{"compound": "Cr2Mo2Te5", "space_group": "P-1", "method": "r2SCAN+rVV10", "density [g/cm³]": 6.87, "energy above competing phases [meV/atom]": 92, "cohesive energy [eV/atom]": 3.83, "states at Fermi level [per eV per atom]": 0.20}
{"compound": "Zn4CdPd2Rh2Ni", "space_group": "P4/mmm", "method": "the RPA on the bulk modulus (on r2SCAN's orbitals)", "bulk modulus by the RPA [GPa]": 164}
{"compound": "manganese cobalt aluminum germanide (Mn2CoAl2Ge)", "space_group": "P4/mmm", "method": "DFT-r2SCAN", "density [g/cm³]": 6.14, "cohesive energy [eV/atom]": 3.97, "states at Fermi level [per eV per atom]": 0.455}
{"compound": "zirconium molybdenum nitride (ZrMo2N4)", "space_group": "Pca21", "system": "without spin polarization", "method": "DFT-r2SCAN", "calculated least direct gap [eV]": 0.44}